galena (lead sulfide) (No. 225) by HSE06+D3 => total magnetic moment per atom 0.00 Bohr magnetons per atom